First-principles data

We ran vdW-DF-cx on MgTiN2 [I41/amd] and found that its net magnetic moment μ is 0.00 Bohr magnetons per atom. We ran r²SCAN on Ga5Al3GeO14 [R3] and found that its electronic contribution to the dielectric constant from r2SCAN is 3.46. When D022 VNi3 is calculated with r²SCAN, the shear modulus of elasticity is 110 GPa and the elastic modulus is 287 GPa. When Sr6SnO8 [Fm-3m] is calculated with HSE, the net magnetic moment μ is 0.00 Bohr magnetons per atom. When SnGeSiO6 [P42nm] is calculated with HSE, the net magnetic moment μ is 0.00 Bohr magnetons per atom. When Zr3WRe5 [R-3] is calculated with r²SCAN, the B0 is 258 GPa. When Cs3Pd6In2Sn4 [P-3m1] is calculated with r2SCAN+rVV10, the V/N is 33.7 Å3/atom. We ran r²SCAN on a (001) slab of K2BaAu4 [Pmma] and found that its surface energy is 0.16 J/m². When a (010) slab of NdRuSi2 [P21/m] is calculated with r²SCAN, the surface energy is 1.56 J/m². We ran r2SCAN+rVV10 on RhPt2SnBi2 [P-3m1] and found that its formation energy is -0.33 eV atom⁻¹. We ran r2SCAN+U on CaNiP2O7 [P21/c] and found that its density is 3.46 g/cm3 and its E_hull (compound itself excluded from the hull) is 6 meV/atom. We ran HSE on Y2Ru2O7 [Fd-3m] and found that its calculated band-gap energy is 1.58 eV. Measurements on BeS (F-43m) find a density of 2.36 g/cm³ (ZnS type). We ran HSE on zinc-blende BeS [F-43m] and found that its calculated direct band gap is 6.81 eV, its density is 2.38 g/cm3 and its E_hull (compound itself excluded from the hull) is -1197 meV/atom. We ran r2SCAN+rVV10 on CdMn3Te4 [P-43m] and found that its B0 is 42 GPa. We ran r2SCAN+rVV10 on K5Bi5Te4S6 [P-1] and found that its density is 5.32 g/cm3, its E_hull (compound itself excluded from the hull) is 33 meV/atom and its E_coh is 3.12 eV atom⁻¹. We ran HSE on Li12Ge2S5 [R-3m] and found that its calculated direct band gap is 1.73 eV and its bandgap calculated with spin–orbit coupling (SOC) is 1.42 eV. When K4W3Mo3O20 [P21/m] is calculated with r2SCAN+U+rVV10, the shear modulus of elasticity is 28 GPa and the elastic modulus is 66 GPa. We ran r2SCAN+rVV10, against HSE06's band edges on an interstitial hydrogen atom (H_i) in CuHg2Be2GaTe6 [P2221] and found that its depth ΔE of the deepest defect level from the closer of Ec and Ev is 0.70 eV, its donor level below the CBM is 0.78 eV, its acceptor level position above Ev is 0.70 eV and its ΔE_form(H_i, q = +1) at the VBM is 1.21 eV. When a (101) slab of AcSBr [Pnma] is calculated with r2SCAN+rVV10, the surface energy is 0.70 J/m². We ran r²SCAN on LiIr [P-6m2] and found that its net magnetic moment μ is 0.00 Bohr magnetons per atom. In the lab, SrTe (Fm-3m) shows a cohesive energy of 660 kJ/mol, or 3.42 eV per atom (heats of formation). In the lab, SrTe (rock-salt, Fm-3m) shows a density of 4.83 g/cm³. When rock-salt SrTe [Fm-3m] (NM calculation) is calculated with r2SCAN+rVV10, the density is 4.83 g/cm3 and the E_coh is 4.26 eV atom⁻¹. We ran DFT-LDA on a (101) slab of Sc4NbGe3 [I4/mcm] and found that its surface energy is 1.74 J/m². When Cd7I12 [P2/m] is calculated with HSE, the calculated direct band gap is 2.59 eV. When Nd2Te3O12 [P-3m1] is calculated with r2SCAN, harmonic, the lowest Γ-point optical phonon frequency (r2SCAN, negative if imaginary) is 95 1/cm, the highest optical phonon frequency at the Gamma point calculated with r2SCAN without LO/TO splitting is 834 1/cm, the softest cell-doubling zone-boundary phonon in r2SCAN (imaginary frequencies given as negative) is 43 1/cm, the softest unstable phonon frequency calculated with the r2SCAN functional (negative, or 0 if there is none) is 0 1/cm, the highest frequency in the r²SCAN phonon dispersion is 843 1/cm and the first moment of the normalized r2SCAN phonon density of states is 381 1/cm.